## NbSiC2 (R3m)
GGA-PBE results
electronic DOS in a window of about ±0.2 eV centered on the Fermi energy: 0.470 states/eV per atom
average band velocity magnitude at E_F: 3.297 10⁵ m/s

## Hg2AlIn3Se8 (C2)
PBE+D3 results
remark: doubtful: it includes the strain energy of another functional's geometry
E_mix (ref. HgIn2Se4 and HgAl2Se4, both I-4): 3.395 meV atom⁻¹